Si(100)-(2×1), with one H on each dimer atom, reaction Si-H* + SiH2(NEt2)2 → Si-SiH2(NEt2)* + HNEt2 (ligand exchange on a hydrogen-ended surface), 1.18 nm² cell
functional: HSE06-D3(BJ)//r2SCAN+rVV10
remark: not checked against measurements
adsorption energy of the reactant before it reacts (negative values mean binding): -0.79 eV
reaction energy from separated reactants to separated products: -0.12 eV
overall reaction energy at the best site found, separated reactants to separated products: -0.16 eV

α-cristobalite SiO2(101) surface with a single-silanol density of 4.9 nm⁻², reaction O-Si(nPr)Cl2* + H → O-SiCl2* + C3H8 (ligand's removal by a hydrogen atom; following O-H* + Si(nPr)Cl3 → O-Si(nPr)Cl2* + HCl; the grafted Si is bonded to one O of the surface), 1.63 nm² surface cell
functional: ωB97M-V//r2SCAN+rVV10 with a CCSD(T) cluster correction
remark: not checked against measurements
adsorption energy of the reactant before it reacts (negative values mean binding): 0.09 eV
reaction energy from separated reactants to separated products: -0.29 eV
reaction energy to the adsorbed product state, referenced to the separated reactants, before desorption: -0.53 eV
desorption energy of the gaseous product: 0.24 eV